{"formula": "reaction [Sn(H2O)5]²⁺ + C3H4N2 ⇌ [Sn(C3H4N2)(H2O)3]²⁺ + 2 H2O in aqueous solution", "case": "ligand, in any protonation state: imidazole", "xc": "r²SCAN-D4/SMD//B3LYP-D4 with 12 explicit outer waters", "remark": "the same calculation in ωB97M-V/SMD missed its lab check; the method's mean absolute error on like measurements is 1.9 log units", "log10 of the complex formation constant at 25 °C": -0.8}